Computed values

Calculations on a neutral Ru-on-La antisite in La2RuPd intermetallic (space group Fm-3m, No. 225) (vs. pure elements, 32 atoms/cell) with PBEsol (remark: doubtful) yield a formation energy E_f of 2.4 eV.
Calculations on a neutral Te vacancy in TiTe (space group I41md) (36-atom cell, Ti-rich) with r2SCAN yield a formation energy E_f of 2.4 eV.
Calculations on a neutral interstitial H atom in sodium silver bismuth bromide NaAg2BiBr6 (space group R3, No. 146) (vs. pure elements, 30 atoms/cell) with r2SCAN yield a formation energy E_f of 1.9 eV.
Calculations on a neutral Cr self-interstitial in gold indium chromium sulfide AuInCr4S8 (space group F-43m, No. 216) (vs. pure elements, 28 atoms/cell) with HSE06 (remark: doubtful: it includes the strain energy of another functional's geometry) yield a formation energy E_f of 2.0 eV.
With HSE06, we obtain for a neutral Te vacancy (next to 3 Cu and 1 Ta) in Cu6TaVTe8 (space group P-4m2) (32-atom cell, from the pure elements) (remark: doubtful: it includes the strain energy of another functional's geometry) a formation energy E_f of 3.6 eV.
Calculations on a neutral Sn-on-Bi antisite in InSnBi intermetallic (space group P3m1, No. 156) (vs. pure elements, 27 atoms/cell) with optB86b-vdW (remark: doubtful: it includes the strain energy of another functional's geometry) yield a formation energy E_f of -0.1 eV.
Calculations on a neutral Na vacancy (site 1 of 2) in K2Na3AuO4 (space group C2/m) (30-atom cell, from the pure elements) with SevenNet-0 (machine-learned potential) yield a formation energy E_f of 2.4 eV.
Calculations on a neutral Pd-on-Al antisite (8-fold site) in Pd5CuAl6 intermetallic (space group P2/m, No. 10) (vs. pure elements, 24 atoms/cell) with PBEsol yield a formation energy E_f of 0.3 eV.
With PET-OMAD-S (machine-learned potential), we obtain for a neutral Nb vacancy defect (15-fold site) in Nb6CP2 (space group C2/m, No. 12) (vs. pure elements, 27 atoms/cell) a formation energy E_f of 3.1 eV.
With PBEsol, we obtain for a neutral Pt-on-Cu antisite in L13 Pt3Cu (32-atom cell, Cu-rich growth conditions) a formation energy E_f of 0.8 eV.
With r2SCAN, we obtain for a neutral Ni-on-Ge antisite in strontium nickel germanide Sr2NiGe (space group R3m, No. 160) (vs. pure elements, 28 atoms/cell) a formation energy E_f of 1.8 eV.
With PBEsol, we obtain for a neutral Zn vacancy defect in Pt9Zn2Sn intermetallic (space group P4/mmm, No. 123) (vs. pure elements, 24 atoms/cell) a formation energy E_f of 2.4 eV.
Calculations on a neutral La vacancy defect (8-fold site) in La3InSn3 intermetallic (space group P-1, No. 2) (vs. pure elements, 28 atoms/cell) with HSE06 (remark: doubtful: it includes the strain energy of another functional's geometry) yield a formation energy E_f of 3.1 eV.
Calculations on a neutral Mo-on-Ir antisite in WMoRu4Ir2 (space group Amm2) (32-atom cell, from the pure elements) with r2SCAN+SOC (remark: doubtful: it includes the strain energy of another functional's geometry) yield a formation energy E_f of 1.3 eV.
Calculations on a neutral interstitial H atom in rhodium germanide Rh3Ge2 (space group P-3m1, No. 164) (30-atom cell, Ge-rich growth conditions) with PBEsol (remark: doubtful) yield a formation energy E_f of 0.2 eV.
With PBEsol, we obtain for a neutral Sr vacancy in Sr2ZrSnO6 (space group C2/m) (30-atom cell, from the pure elements) a formation energy E_f of 9.2 eV.
Calculations on a neutral Mo vacancy defect (site 2 of 3) in NbMo3SSe7 (space group P3m1, No. 156) (vs. pure elements, 36 atoms/cell) with r2SCAN (remark: doubtful: it includes the strain energy of another functional's geometry) yield a formation energy E_f of 5.6 eV.
Calculations on a neutral Cd-on-Co antisite in CdCoC2O6 (space group R-3, No. 148) (vs. pure elements, 40 atoms/cell) with r2SCAN yield a formation energy E_f of -0.3 eV.
Calculations on a neutral C self-interstitial in HfZrCS (space group P-6m2, No. 187) (vs. pure elements, 32 atoms/cell) with optB88-vdW (remark: doubtful: it includes the strain energy of another functional's geometry) yield a formation energy E_f of 3.0 eV.
With PET-OMAD-S (machine-learned potential), we obtain for a neutral Sc vacancy defect in ScAgZn2 intermetallic (space group Fm-3m, No. 225) (vs. pure elements, 32 atoms/cell) a formation energy E_f of 1.3 eV.
Calculations on a neutral Pd-on-Bi antisite in CaPd3Bi intermetallic (space group Imma, No. 74) (vs. pure elements, 30 atoms/cell) with r2SCAN+SOC yield a formation energy E_f of 0.5 eV.
With r2SCAN, we obtain for a neutral S-on-As antisite in gersdorffite-P213 (NiAsS) (vs. pure elements, 24 atoms/cell) a formation energy E_f of 0.3 eV.
Calculations on a neutral Pd vacancy defect in PdZn5 intermetallic (space group P-62m, No. 189) (36-atom cell, Pd-rich growth conditions) with r2SCAN+SOC yield a formation energy E_f of 1.9 eV.
Calculations on a neutral S vacancy defect (site 1 of 2) in Cd6S4SeTe (space group R3, No. 146) (vs. pure elements, 24 atoms/cell) with HSE06 (remark: doubtful: it includes the strain energy of another functional's geometry) yield a formation energy E_f of 2.8 eV.
Calculations on a neutral Ti vacancy defect (6-fold site) in titanium vanadium antimonide Ti10VSb5 (space group C2, No. 5) (vs. pure elements, 32 atoms/cell) with LDA (remark: doubtful: it includes the strain energy of another functional's geometry) yield a formation energy E_f of 1.7 eV.
With r2SCAN, we obtain for a neutral Mg vacancy in MgAc2O4 (space group I4/mmm) (35-atom cell, from the pure elements) a formation energy E_f of 8.6 eV.
With r2SCAN, we obtain for a neutral interstitial N atom in Ta3MoS6Se2 (space group Imm2, No. 44) (vs. pure elements, 24 atoms/cell) (remark: doubtful: it includes the strain energy of another functional's geometry) a formation energy E_f of 1.5 eV.
Calculations on a neutral Sb-on-Te antisite (site 2 of 3) in SbGaTe3 (space group P-1, No. 2) (vs. pure elements, 30 atoms/cell) with HSE06+D3(BJ) (remark: doubtful: it includes the strain energy of another functional's geometry) yield a formation energy E_f of 1.0 eV.
With MACE-MPA-0 (machine-learned potential), we obtain for a neutral V vacancy (next to 8 Ru and 6 V) in V5Ru6Si (space group Cmmm) (36-atom cell, from the pure elements) a formation energy E_f of 1.5 eV.
Calculations on a neutral Cu interstitial in Ga4AsSb3 (space group P-4m2) (32-atom cell, from the pure elements) with BEEF-vdW (remark: doubtful: it includes the strain energy of another functional's geometry) yield a formation energy E_f of 1.7 eV.
With HSE06, we obtain for a neutral O vacancy defect (site 2 of 8) in magnesium cadmium zinc oxide Mg2Cd3Zn3O8 (space group Pm, No. 6) (vs. pure elements, 32 atoms/cell) a formation energy E_f of 3.4 eV.
With HSE06, we obtain for a neutral Hf vacancy in HfCuAl2 (space group P4/mmm) (32-atom cell, from the pure elements) (remark: doubtful: it includes the strain energy of another functional's geometry) a formation energy E_f of 2.6 eV.